ZnEt2 adsorbed on bare 4H-SiC(11-20), intact molecule, surface coverage 0.93 nm^-2
functional: r²SCAN+rVV10
remark: at best metastable, as a reacted form is lower in r2SCAN+rVV10
surface deformation energy: 1.15 eV
adsorbate distortion energy: 3.22 eV
adsorbate-slab interaction energy, excluding deformation energies: -7.39 eV
nonlocal vdW term of the adsorption energy: -0.58 eV

atomic N adsorbed on hydroxylated tetragonal SrTiO3(001), SrO-ended, with 3.3 OH that bridge two Sr and 3.3 lattice OH per nm², adsorbate surface density 0.83 × 10¹⁸ m⁻²
functional: r²SCAN+rVV10
remark: the real surface's reconstruction is left out; the surface is metastable, as it has a lower form; a bond of the surface opens
surface deformation energy: 3.89 eV
adsorbate-slab interaction energy, excluding deformation energies: -5.68 eV
nonlocal vdW term of the adsorption energy: -0.11 eV
ΔZPE of adsorption: 0.11 eV
highest harmonic wavenumber of the adsorbate: 1288 cm^-1